First-principles data

PBEsol + transition-state theory with r2SCAN vibrations predicts that ScSi (space group Cmcm) (stoichiometric crystal) (remark: the same calculation in r2SCAN missed its lab check on diffusion in compounds; a lower path may exist) has a local Arrhenius slope −kB ∂ln D/∂(1/T) at 300 °C for net-transport, non-tracer D of Si along c of 2.86 eV, a log10 of the mass-transport (non-tracer) diffusion coefficient of Si along the c axis in cm²/s at 100 °C of -39.8, a log10 of the mass-transport (non-tracer) diffusion coefficient of Si along the c axis in cm²/s at 300 °C of -26.4 and a log10 of the mass-transport (non-tracer) diffusion coefficient of Si along the c axis in cm²/s at 400 °C of -22.6.

PBEsol + transition-state theory with r2SCAN vibrations gives TiSi₂ (titanium disilicide) (space group Cmcm) (stoichiometric crystal) (remark: the same calculation in r2SCAN missed its lab check on diffusion in compounds; leaves out a mechanism that could be faster; a lower path may exist) an Ea of the net-transport (non-tracer) diffusivity of Si along a at 300 °C of 1.73 eV, a log₁₀ of the a-axis Si diffusivity for net mass transport (not the tracer diffusivity) in cm²/s at 100 °C of -24.6, a log₁₀ of the a-axis Si diffusivity for net mass transport (not the tracer diffusivity) in cm²/s at 300 °C of -16.5 and a log₁₀ of the a-axis Si diffusivity for net mass transport (not the tracer diffusivity) in cm²/s at 400 °C of -14.3.

r2SCAN + transition-state theory with r2SCAN vibrations gives RhSi (space group Pnma) (stoichiometric crystal) (remark: this method missed its lab check on diffusion in compounds; a lower path may exist) an Ea of the net-transport (non-tracer) diffusivity of Si along a at 300 °C of 3.83 eV, a log₁₀ of the a-axis Si diffusivity for net mass transport (not the tracer diffusivity) in cm²/s at 100 °C of -52.3, a log₁₀ of the a-axis Si diffusivity for net mass transport (not the tracer diffusivity) in cm²/s at 300 °C of -34.2, a log₁₀ of the a-axis Si diffusivity for net mass transport (not the tracer diffusivity) in cm²/s at 400 °C of -29.2, a D0 of Si along the a axis for net transport (not tracer diffusion) of 0.3 cm²/s and a ΔV* for Si diffusion ∥ a (net transport, not tracer) of 1.03 atomic volumes.

RPBE + transition-state theory with r2SCAN vibrations gives Pd2Si (space group P-62m) (stoichiometric crystal) (remark: the same calculation in r2SCAN missed its lab check on diffusion in compounds; the crystal distorts easily, so it may depend on the cell; a lower path may exist) a local Arrhenius slope −kB ∂ln D/∂(1/T) at 300 °C for net-transport, non-tracer D of Si along c of 0.47 eV.

r2SCAN + transition-state theory with r2SCAN vibrations gives VSi2 (space group P6222) (0.2 at.% excess Si) (remark: this method missed its lab check on diffusion in compounds; leaves out a mechanism that could be faster; a lower path may exist) a local Arrhenius slope −kB ∂ln D/∂(1/T) at 300 °C for net-transport, non-tracer D of Si along c of 4.02 eV, a log10 of the mass-transport (non-tracer) diffusion coefficient of Si along the c axis in cm²/s at 100 °C of -53.6, a log10 of the mass-transport (non-tracer) diffusion coefficient of Si along the c axis in cm²/s at 300 °C of -34.6, a log10 of the mass-transport (non-tracer) diffusion coefficient of Si along the c axis in cm²/s at 400 °C of -29.4, a pre-exponential factor of the net-transport (non-tracer) diffusion coefficient of Si along the c axis of 5 cm²/s and a c-axis diffusion activation volume of Si for net transport, not tracer diffusion of 1.38 atomic volumes.

r2SCAN + transition-state theory with r2SCAN vibrations gives Ni2Si (space group Pnma) (stoichiometric crystal) (remark: this method missed its lab check on diffusion in compounds; a lower path may exist) an activation energy for net-transport (not tracer) diffusion of Si along the b axis at 300 °C of 2.84 eV, a log10 D_Si (cm²/s) at 100 °C, ∥ b, net transport, not tracer of -40.6, a log10 D_Si (cm²/s) at 300 °C, ∥ b, net transport, not tracer of -27.2, a log10 D_Si (cm²/s) at 400 °C, ∥ b, net transport, not tracer of -23.5, a pre-exponential factor of the net-transport (non-tracer) diffusion coefficient of Si along the b axis of 0.006 cm²/s and a ΔV* for Si diffusion ∥ b (net transport, not tracer) of 1.30 atomic volumes.

RPBE + transition-state theory with r2SCAN vibrations gives IrSi (iridium monosilicide) (space group Pnma) (stoichiometric crystal) (remark: the same calculation in r2SCAN missed its lab check on diffusion in compounds; the perfect crystal would probably distort at 0 K; the crystal distorts easily, so it may depend on the cell; may not be converged with the cell's size; a lower path may exist) an activation energy for net-transport (not tracer) diffusion of Si along the b axis at 300 °C of 2.83 eV, a log10 D_Si (cm²/s) at 100 °C, ∥ b, net transport, not tracer of -41.4, a log10 D_Si (cm²/s) at 300 °C, ∥ b, net transport, not tracer of -28.1 and a log10 D_Si (cm²/s) at 400 °C, ∥ b, net transport, not tracer of -24.4.

PBEsol + transition-state theory with r2SCAN vibrations predicts that Ru₂Si (space group Pnma) (0.2 at.% excess Ru) (remark: the same calculation in r2SCAN missed its lab check on diffusion in compounds; a lower path may exist) has an Ea of the net-transport (non-tracer) diffusivity of Si along a at 300 °C of 4.77 eV, a log₁₀ of the a-axis Si diffusivity for net mass transport (not the tracer diffusivity) in cm²/s at 100 °C of -61.6, a log₁₀ of the a-axis Si diffusivity for net mass transport (not the tracer diffusivity) in cm²/s at 300 °C of -39.5 and a log₁₀ of the a-axis Si diffusivity for net mass transport (not the tracer diffusivity) in cm²/s at 400 °C of -33.3.

RPBE + transition-state theory with r2SCAN vibrations gives NiSi (nickel monosilicide) (space group Pnma) (stoichiometric crystal) (remark: the same calculation in r2SCAN missed its lab check on diffusion in compounds; a lower path may exist) a local Arrhenius slope −kB ∂ln D/∂(1/T) at 300 °C for net-transport, non-tracer D of Si along c of 2.69 eV, a log10 of the mass-transport (non-tracer) diffusion coefficient of Si along the c axis in cm²/s at 100 °C of -37.3, a log10 of the mass-transport (non-tracer) diffusion coefficient of Si along the c axis in cm²/s at 300 °C of -24.7 and a log10 of the mass-transport (non-tracer) diffusion coefficient of Si along the c axis in cm²/s at 400 °C of -21.1.

PBEsol + transition-state theory with r2SCAN vibrations gives TaSi₂ (tantalum disilicide) (space group P6₂22) (0.2 at.% excess Ta) (remark: the same calculation in r2SCAN missed its lab check on diffusion in compounds; a lower path may exist) an Ea of Si net-transport diffusivity (not tracer) at 300 °C, ⊥ c of 1.64 eV, a log10 of the mass-transport (not tracer) diffusion coefficient of Si in cm²/s at 100 °C in the basal plane of -25.1, a log10 of the mass-transport (not tracer) diffusion coefficient of Si in cm²/s at 300 °C in the basal plane of -17.4 and a log10 of the mass-transport (not tracer) diffusion coefficient of Si in cm²/s at 400 °C in the basal plane of -15.2.

RPBE + transition-state theory with r2SCAN vibrations gives YSi (space group Cmcm) (stoichiometric crystal) (remark: the same calculation in r2SCAN missed its lab check on diffusion in compounds; a lower path may exist) a local Arrhenius slope −kB ∂ln D/∂(1/T) at 300 °C for net-transport, non-tracer D of Si along c of 2.75 eV, a log10 of the mass-transport (non-tracer) diffusion coefficient of Si along the c axis in cm²/s at 100 °C of -38.2, a log10 of the mass-transport (non-tracer) diffusion coefficient of Si along the c axis in cm²/s at 300 °C of -25.3 and a log10 of the mass-transport (non-tracer) diffusion coefficient of Si along the c axis in cm²/s at 400 °C of -21.7.

r2SCAN + transition-state theory with r2SCAN vibrations predicts that OsSi (osmium monosilicide) (space group Pm3̄m) (0.2 at.% excess Os) (remark: this method missed its lab check on diffusion in compounds; uses lower magnetic states in which it wasn't relaxed; a lower path may exist) has an Arrhenius activation energy of the Si net-transport diffusion coefficient (not the tracer one) at 300 °C of 2.03 eV, a log10 of the mass-transport (non-tracer) diffusion coefficient of Si in cm²/s at 100 °C of -31.0, a log10 of the mass-transport (non-tracer) diffusion coefficient of Si in cm²/s at 300 °C of -21.4, a log10 of the mass-transport (non-tracer) diffusion coefficient of Si in cm²/s at 400 °C of -18.7, a frequency factor D0 for net Si transport (not the tracer value) of 0.0003 cm²/s and an activation volume describing the pressure dependence of the net-transport, non-tracer diffusivity of Si of 0.55 atomic volumes.

RPBE + transition-state theory with r2SCAN vibrations gives Mo5Si3 (space group I4/mcm) (0.2 at.% excess Si) (remark: the same calculation in r2SCAN missed its lab check on diffusion in compounds; a lower path may exist) a local Arrhenius slope −kB ∂ln D/∂(1/T) at 300 °C for net-transport, non-tracer D of Si along c of 3.16 eV, a log10 of the mass-transport (non-tracer) diffusion coefficient of Si along the c axis in cm²/s at 100 °C of -41.6, a log10 of the mass-transport (non-tracer) diffusion coefficient of Si along the c axis in cm²/s at 300 °C of -26.7 and a log10 of the mass-transport (non-tracer) diffusion coefficient of Si along the c axis in cm²/s at 400 °C of -22.6.

RPBE + transition-state theory with r2SCAN vibrations predicts that Rh₂Si (space group Pnma) (0.2 at.% excess Rh) (remark: the same calculation in r2SCAN missed its lab check on diffusion in compounds; a lower path may exist) has an activation energy for net-transport (not tracer) diffusion of Si along the b axis at 300 °C of 2.80 eV, a log10 D_Si (cm²/s) at 100 °C, ∥ b, net transport, not tracer of -40.9, a log10 D_Si (cm²/s) at 300 °C, ∥ b, net transport, not tracer of -28.2 and a log10 D_Si (cm²/s) at 400 °C, ∥ b, net transport, not tracer of -24.4.

r2SCAN + transition-state theory with r2SCAN vibrations gives TiSi (titanium monosilicide) (space group Pnma) (0.2 at.% excess Si) (remark: this method missed its lab check on diffusion in compounds; leaves out a mechanism that could be faster; a lower path may exist) an Ea of the net-transport (non-tracer) diffusivity of Si along a at 300 °C of 3.26 eV, a log₁₀ of the a-axis Si diffusivity for net mass transport (not the tracer diffusivity) in cm²/s at 100 °C of -46.1, a log₁₀ of the a-axis Si diffusivity for net mass transport (not the tracer diffusivity) in cm²/s at 300 °C of -30.8, a log₁₀ of the a-axis Si diffusivity for net mass transport (not the tracer diffusivity) in cm²/s at 400 °C of -26.5, a D0 of Si along the a axis for net transport (not tracer diffusion) of 0.008 cm²/s and a ΔV* for Si diffusion ∥ a (net transport, not tracer) of 0.31 atomic volumes.

PBEsol + transition-state theory with r2SCAN vibrations gives Hf₂Si (dihafnium silicide) (space group I4/mcm) (stoichiometric crystal) (remark: the same calculation in r2SCAN missed its lab check on diffusion in compounds; a lower path may exist) an Ea of Si net-transport diffusivity (not tracer) at 300 °C, ⊥ c of 6.13 eV, a log10 of the mass-transport (not tracer) diffusion coefficient of Si in cm²/s at 100 °C in the basal plane of -82.2, a log10 of the mass-transport (not tracer) diffusion coefficient of Si in cm²/s at 300 °C in the basal plane of -53.3 and a log10 of the mass-transport (not tracer) diffusion coefficient of Si in cm²/s at 400 °C in the basal plane of -45.2.

RPBE + transition-state theory with r2SCAN vibrations gives ZrSi₂ (zirconium disilicide) (space group Cmcm) (0.2 at.% excess Si) (remark: the same calculation in r2SCAN missed its lab check on diffusion in compounds; a lower path may exist) an Ea of the net-transport (non-tracer) diffusivity of Si along a at 300 °C of 2.71 eV, a log₁₀ of the a-axis Si diffusivity for net mass transport (not the tracer diffusivity) in cm²/s at 100 °C of -36.1, a log₁₀ of the a-axis Si diffusivity for net mass transport (not the tracer diffusivity) in cm²/s at 300 °C of -23.3 and a log₁₀ of the a-axis Si diffusivity for net mass transport (not the tracer diffusivity) in cm²/s at 400 °C of -19.8.

PBEsol + transition-state theory with r2SCAN vibrations gives CoSi₂ (cobalt disilicide) (space group Fm3̄m) (stoichiometric crystal) (remark: the same calculation in r2SCAN missed its lab check on diffusion in compounds; a lower path may exist) an Arrhenius activation energy of the Si net-transport diffusion coefficient (not the tracer one) at 300 °C of 3.42 eV.

PBEsol + transition-state theory with r2SCAN vibrations gives CoSi (space group P213) (stoichiometric crystal) (remark: the same calculation in r2SCAN missed its lab check on diffusion in compounds; a lower path may exist) an Arrhenius activation energy of the Si net-transport diffusion coefficient (not the tracer one) at 300 °C of 2.93 eV.

RPBE + transition-state theory with r2SCAN vibrations predicts that PdSi (palladium monosilicide) (space group Pnma) (0.2 at.% excess Pd) (remark: the same calculation in r2SCAN missed its lab check on diffusion in compounds; a lower path may exist) has a local Arrhenius slope −kB ∂ln D/∂(1/T) at 300 °C for net-transport, non-tracer D of Si along c of 1.02 eV, a log10 of the mass-transport (non-tracer) diffusion coefficient of Si along the c axis in cm²/s at 100 °C of -17.0, a log10 of the mass-transport (non-tracer) diffusion coefficient of Si along the c axis in cm²/s at 300 °C of -12.2 and a log10 of the mass-transport (non-tracer) diffusion coefficient of Si along the c axis in cm²/s at 400 °C of -10.9.

r2SCAN + transition-state theory with r2SCAN vibrations gives HfSi₂ (hafnium disilicide) (space group Cmcm) (stoichiometric crystal) (remark: this method missed its lab check on diffusion in compounds; a lower path may exist) an activation energy for net-transport (not tracer) diffusion of Si along the b axis at 300 °C of 2.41 eV, a log10 D_Si (cm²/s) at 100 °C, ∥ b, net transport, not tracer of -33.7, a log10 D_Si (cm²/s) at 300 °C, ∥ b, net transport, not tracer of -22.4, a log10 D_Si (cm²/s) at 400 °C, ∥ b, net transport, not tracer of -19.2, a pre-exponential factor of the net-transport (non-tracer) diffusion coefficient of Si along the b axis of 0.06 cm²/s and a ΔV* for Si diffusion ∥ b (net transport, not tracer) of 0.94 atomic volumes.

PBEsol + transition-state theory with r2SCAN vibrations predicts that Ti₅Si₃ (pentatitanium trisilicide) (space group P6₃/mcm) (0.2 at.% excess Si) (remark: the same calculation in r2SCAN missed its lab check on diffusion in compounds; a lower path may exist) has a local Arrhenius slope −kB ∂ln D/∂(1/T) at 300 °C for net-transport, non-tracer D of Si along c of 2.50 eV, a log10 of the mass-transport (non-tracer) diffusion coefficient of Si along the c axis in cm²/s at 100 °C of -36.0, a log10 of the mass-transport (non-tracer) diffusion coefficient of Si along the c axis in cm²/s at 300 °C of -24.3 and a log10 of the mass-transport (non-tracer) diffusion coefficient of Si along the c axis in cm²/s at 400 °C of -21.0.

r2SCAN + transition-state theory with r2SCAN vibrations gives Pt₂Si (diplatinum silicide) (space group I4/mmm) (0.2 at.% excess Si) (remark: this method missed its lab check on diffusion in compounds; a lower path may exist) a local Arrhenius slope −kB ∂ln D/∂(1/T) at 300 °C for net-transport, non-tracer D of Si along c of 1.09 eV, a log10 of the mass-transport (non-tracer) diffusion coefficient of Si along the c axis in cm²/s at 100 °C of -20.0, a log10 of the mass-transport (non-tracer) diffusion coefficient of Si along the c axis in cm²/s at 300 °C of -14.8, a log10 of the mass-transport (non-tracer) diffusion coefficient of Si along the c axis in cm²/s at 400 °C of -13.4, a pre-exponential factor of the net-transport (non-tracer) diffusion coefficient of Si along the c axis of 6e-06 cm²/s and a c-axis diffusion activation volume of Si for net transport, not tracer diffusion of 0.40 atomic volumes.

RPBE + transition-state theory with r2SCAN vibrations predicts that ZrSi (space group Cmcm) (0.2 at.% excess Zr) (remark: the same calculation in r2SCAN missed its lab check on diffusion in compounds; a lower path may exist) has an Ea of the net-transport (non-tracer) diffusivity of Si along a at 300 °C of 3.76 eV, a log₁₀ of the a-axis Si diffusivity for net mass transport (not the tracer diffusivity) in cm²/s at 100 °C of -52.5, a log₁₀ of the a-axis Si diffusivity for net mass transport (not the tracer diffusivity) in cm²/s at 300 °C of -34.8 and a log₁₀ of the a-axis Si diffusivity for net mass transport (not the tracer diffusivity) in cm²/s at 400 °C of -29.9.